Calculated properties

* hexagonal Ca₂Ge (No. 194): TPSS DOS near EF (about ±0.2 eV) 0.081 states/eV per atom
* trigonal CoZr₃Ni₂Si₃ (No. 156): optB88-vdW DOS near EF (about ±0.2 eV) 0.561 states/eV per atom
* cubic ZrSe₂ (No. 225): LDA (remark: doubtful) DOS near EF (about ±0.2 eV) 0.548 states/eV per atom
* rhombohedral Cd₂AsF (No. 166), at 10 GPa: PW91 DOS near EF (about ±0.2 eV) 0.055 states/eV per atom
* monoclinic Cu₂NiSn (No. 6), +1% [100] uniaxial strain, lateral dimensions fixed: PBE DOS near EF (about ±0.2 eV) 0.493 states/eV per atom
* trigonal Hf₂ZrMoN₄ (No. 156), under biaxial strain of +2% in the (0001) plane: rev-vdW-DF2 DOS near EF (about ±0.2 eV) 0.364 states/eV per atom
* Au (Fm-3m): LDA DOS near EF (about ±0.2 eV) 0.280 states/eV per atom, average band velocity magnitude at EF 13.47 10⁵ m/s, VRH shear modulus G 25.18 GPa, isotropic Young's modulus in the Voigt–Reuss–Hill (VRH) scheme 72.44 GPa, elastic stiffness constant C11 214.2 GPa, elastic stiffness constant C12 186.8 GPa; vs expt.: shear modulus = 28.5 GPa (polycrystal, hard drawn), Young's modulus = 79 GPa (fcc, 293 K, annealed), C11 = 186 GPa (fcc, single crystal, 298 K), C12 = 162.98 GPa (single crystal, 296.5 K)
* MoCo2Al (Fm-3m), +1.5% uniaxial strain along [001]: PBE DOS near EF (about ±0.2 eV) 0.885 states/eV per atom, average band velocity magnitude at EF 2.444 10⁵ m/s, spin polarization near the Fermi level 23.35 %, largest local magnetic moment (spin contribution) 1.123 μ_B
* monoclinic LaYRu₄P₄ (No. 12): PBE DOS near EF (about ±0.2 eV) 0.412 states/eV per atom
* cubic GaSe (No. 225): RPBE+D3 DOS near EF (about ±0.2 eV) 0.433 states/eV per atom, average band velocity magnitude at EF 9.347 10⁵ m/s, total energy with respect to the P63mc structure 186.1 meV/atom
* tetragonal RuSn₂ (No. 140): LDA DOS near EF (about ±0.2 eV) 0.665 states/eV per atom
* rammelsbergite (NiAs₂), under biaxial strain of +0.8% in the (001) plane: WC DOS near EF (about ±0.2 eV) 0.411 states/eV per atom, energy difference ΔE with respect to the unstrained lattice 1.179 meV/atom, mean biaxial stress (tension positive) 1.339 GPa
* orthorhombic VOCl (No. 59), biaxially strained by -2.4% in the (001) plane, cell otherwise fixed: vdW-DF2 DOS near EF (about ±0.2 eV) 0.640 states/eV per atom, spin polarization near the Fermi level 100 %, largest local magnetic moment (spin contribution) 1.951 μ_B, energy difference ΔE with respect to the unstrained lattice 12.48 meV/atom, mean biaxial stress (tension positive) -4.978 GPa; vs expt.: unstrained VOCl (orthorhombic, Pmmn): ordered moment = 1.48 μB (for V, 4 K)
* cubic ZrN: PW91 DOS near EF (about ±0.2 eV) 0.329 states/eV per atom, average band velocity magnitude at EF 10.28 10⁵ m/s
* Pb (Im-3m): r²SCAN DOS near EF (about ±0.2 eV) 0.565 states/eV per atom, average band velocity magnitude at EF 13.81 10⁵ m/s
* monoclinic Ag₄CuNiSn₂ (No. 6), under biaxial strain of -1.2% in the (010) plane: PBE DOS near EF (about ±0.2 eV) 0.369 states/eV per atom
* Ti2Ru4RhAl3 (P4mm), -0.75% biaxial strain in the (110) plane: SCAN DOS near EF (about ±0.2 eV) 0.453 states/eV per atom
* trigonal MnPdTe₂ (No. 164): LDA DOS near EF (about ±0.2 eV) 0.548 states/eV per atom, spin polarization near the Fermi level 10.07 %, largest local magnetic moment (spin contribution) 3.602 μ_B
* Pb5SiC2 (P3m1), +1.5% biaxial strain in the (0001) plane: LDA DOS near EF (about ±0.2 eV) 0.460 states/eV per atom
* Ti4FeIr2Ni (R-3m): RPBE DOS near EF (about ±0.2 eV) 0.792 states/eV per atom, spin polarization near the Fermi level 21.21 %, largest local magnetic moment (spin contribution) 1.265 μ_B
* HfZrTiSe6 (P3m1): PBE (remark: doubtful) DOS near EF (about ±0.2 eV) 0.448 states/eV per atom
* B2 TiRu: PBEsol DOS near EF (about ±0.2 eV) 0.268 states/eV per atom, average band velocity magnitude at EF 6.644 10⁵ m/s
* HfVS4 (I-4m2), at 5 GPa: LDA DOS near EF (about ±0.2 eV) 0.501 states/eV per atom, largest local magnetic moment (spin contribution) 0.000 μ_B
* orthorhombic CaZn₂ (No. 74): WC DOS near EF (about ±0.2 eV) 0.527 states/eV per atom